Simulation summary

Compound	Case	Functional	Remark	Result
amorphous ternary oxide containing indium and gallium in a mole ratio of 1 to 1	O atom (bonded to 2 In and 1 Ga; 2.81 Å from the defect) at an O vacancy holding two H (charge 0; as two H on metals; the missing O was bonded to 1 In and 2 Ga; nearest metals Ga at 1.8 Å, In at 2.1 Å, Ga at 2.9 Å, Ga at 3.0 Å and Ga at 3.3 Å)	HSE06 on r2SCAN geometries	such values missed their lab check; a learned potential made the glass; includes a lasting rearrangement of the glass	quadrupole coupling C_Q of ¹⁷O 5.81 MHz
a-In–Ga–Zn–O with cation ratio In:Ga:Zn = 4:1:1	O atom (bonded to 1 In and 2 Zn; 1.57 Å from the defect) at interstitial H (charge +1; as a hydroxyl; nearest metals Zn at 2.2 Å, Zn at 2.3 Å, In at 2.7 Å, In at 2.7 Å and In at 2.8 Å)	r2SCAN	such values missed their lab check; a learned potential made the glass; includes a lasting rearrangement of the glass	quadrupole coupling C_Q of ¹⁷O -3.74 MHz; field-gradient asymmetry η 0.88
amorphous InGaZnO4	O atom (bonded to 2 Ga and 1 Zn; 3.71 Å from the defect) at an O vacancy (charge 0; the missing O was bonded to 2 Ga and 1 Zn; nearest metals Ga at 1.6 Å, Ga at 1.6 Å, Zn at 2.0 Å, Zn at 3.8 Å and In at 3.8 Å)	r2SCAN	such values missed their lab check; a learned potential made the glass	quadrupole coupling C_Q of ¹⁷O 4.74 MHz; field-gradient asymmetry η 0.40
a-In–Ga–Zn–O with cation ratio In:Ga:Zn = 2:2:1	O atom (bonded to 2 In, 1 Ga and 1 Zn; 3.48 Å from the defect) at interstitial H (charge -1; as H on metal; nearest metals Ga at 1.6 Å, In at 1.9 Å, Ga at 2.7 Å, Zn at 3.1 Å and Ga at 3.2 Å)	LAK on r2SCAN geometries	such values missed their lab check; a learned potential made the glass; usually not the lowest form at this charge	quadrupole coupling C_Q of ¹⁷O 4.24 MHz
amorphous ternary oxide containing indium and zinc in a mole ratio of 1 to 1	O atom (bonded to 3 In and 1 Zn; 3.10 Å from the defect) at interstitial H (charge +1; as a hydroxyl; nearest metals Zn at 2.2 Å, Zn at 2.4 Å, Zn at 2.5 Å, In at 2.6 Å and In at 2.7 Å)	r2SCAN	such values missed their lab check; a learned potential made the glass; includes a lasting rearrangement of the glass	quadrupole coupling C_Q of ¹⁷O 3.05 MHz; field-gradient asymmetry η 0.46
amorphous Ga-Zn oxide (Ga:Zn = 1:2)	O atom (bonded to 1 Ga and 3 Zn at 1.84 to 2.12 Å), defect-free, quenched sample 2	r2SCAN	such values missed their lab check; a learned potential made the glass	quadrupole coupling C_Q of ¹⁷O -4.27 MHz; field-gradient asymmetry η 0.32
a-In–Ga–Zn–O with cation ratio In:Ga:Zn = 1:3:2	O atom (bonded to 1 In and 2 Ga; to 1 In, 2 Ga and 1 Zn without the defect; 3.78 Å from the defect) at an O vacancy holding one H (charge -1; as H on metal; the missing O was bonded to 2 Ga and 1 Zn; nearest metals Zn at 1.2 Å, Ga at 1.8 Å, Ga at 2.2 Å, Zn at 3.1 Å and Zn at 3.6 Å)	r2SCAN	such values missed their lab check; a learned potential made the glass; metals trap two of the electrons, and in HSE06 such forms are almost never as stable as charge +1; includes a lasting rearrangement of the glass	quadrupole coupling C_Q of ¹⁷O 3.94 MHz; field-gradient asymmetry η 0.86
amorphous In-Ga-Zn oxide (In:Ga:Zn = 3:2:1)	O atom (bonded to 2 In, 1 Ga and 1 Zn; 3.84 Å from the defect) at interstitial H (charge -1; as a hydroxyl; nearest metals Ga at 2.4 Å, Zn at 2.6 Å, In at 2.7 Å, Ga at 2.8 Å and In at 2.9 Å)	HSE06 on r2SCAN geometries	such values missed their lab check; a learned potential made the glass; it may ionize in a larger cell; metals trap two of the electrons, and in HSE06 such forms are almost never as stable as charge +1	quadrupole coupling C_Q of ¹⁷O -1.68 MHz
a-In–Ga–Zn–O with cation ratio In:Ga:Zn = 1:1:4	O atom (bonded to 1 Ga and 2 Zn at 1.82 to 2.08 Å), non-defective cell, melt-quench realization 1	LAK on r2SCAN geometries	such values missed their lab check; a learned potential made the glass	quadrupole coupling C_Q of ¹⁷O 3.30 MHz
amorphous Ga-Zn oxide (Ga:Zn = 2:1)	O atom (bonded to 2 Ga and 1 Zn; 2.70 Å from the defect) at an O vacancy holding two H (charge +2; as one H on metal and a hydroxyl; the missing O was bonded to 3 Ga; nearest metals Ga at 1.6 Å, Ga at 2.0 Å, Ga at 2.7 Å, Ga at 3.4 Å and Ga at 3.4 Å)	r2SCAN	such values missed their lab check; a learned potential made the glass; includes a lasting rearrangement of the glass	quadrupole coupling C_Q of ¹⁷O 5.24 MHz; field-gradient asymmetry η 0.76
a-In–Ga–Zn–O with cation ratio In:Ga:Zn = 2:1:1	O atom (bonded to 2 In and 1 Ga at 1.83 to 2.18 Å), non-defective cell, melt-quench realization 4	r2SCAN	such values missed their lab check; a learned potential made the glass	quadrupole coupling C_Q of ¹⁷O 3.94 MHz; field-gradient asymmetry η 0.78
a-In–Ga–Zn–O with cation ratio In:Ga:Zn = 1:4:1	O atom (bonded to 2 In and 2 Ga; to 1 In and 2 Ga without the defect; 2.74 Å from the defect) at an O vacancy (charge 0; the missing O was bonded to 1 In and 2 Ga; nearest metals Ga at 1.6 Å, Ga at 1.7 Å, In at 2.0 Å, Ga at 3.0 Å and Ga at 3.3 Å)	HSE06 on r2SCAN geometries	such values missed their lab check; a learned potential made the glass	quadrupole coupling C_Q of ¹⁷O -3.21 MHz
amorphous ternary oxide containing indium and zinc in a mole ratio of 5 to 1	O atom (bonded to 2 In and 1 Zn at 1.93 to 2.13 Å), non-defective cell, melt-quench realization 1	LAK on r2SCAN geometries	such values missed their lab check; a learned potential made the glass	quadrupole coupling C_Q of ¹⁷O 4.51 MHz
a-In–Ga–Zn–O with cation ratio In:Ga:Zn = 3:1:2	O atom (bonded to 2 In, 1 Ga and 1 Zn; 3.30 Å from the defect) at an O vacancy (charge +2; the missing O was bonded to 1 In, 2 Ga and 1 Zn; nearest metals Zn at 2.0 Å, In at 2.1 Å, Ga at 2.2 Å, Ga at 2.3 Å and In at 3.7 Å)	r2SCAN	such values missed their lab check; a learned potential made the glass; includes a lasting rearrangement of the glass	quadrupole coupling C_Q of ¹⁷O -1.76 MHz; field-gradient asymmetry η 0.57
a-In–Ga–Zn–O with cation ratio In:Ga:Zn = 1:1:2	O atom (bonded to 1 In, 1 Ga and 2 Zn; 3.49 Å from the defect) at interstitial H (charge -1; as a hydroxyl; nearest metals Ga at 2.4 Å, In at 2.7 Å, In at 2.8 Å, Zn at 3.0 Å and In at 3.0 Å)	LAK on r2SCAN geometries	such values missed their lab check; a learned potential made the glass; it may ionize in a larger cell; metals trap two of the electrons, and in HSE06 such forms are almost never as stable as charge +1; includes a lasting rearrangement of the glass	quadrupole coupling C_Q of ¹⁷O -1.42 MHz
a-In–Ga–Zn–O with cation ratio In:Ga:Zn = 3:1:1	O atom (bonded to 3 In; 2.69 Å from the defect) at an O vacancy (charge 0; the missing O was bonded to 2 In, 1 Ga and 1 Zn; nearest metals In at 1.4 Å, Ga at 1.7 Å, Zn at 2.5 Å, In at 2.5 Å and In at 3.7 Å)	LAK on r2SCAN geometries	such values missed their lab check; a learned potential made the glass	quadrupole coupling C_Q of ¹⁷O 5.22 MHz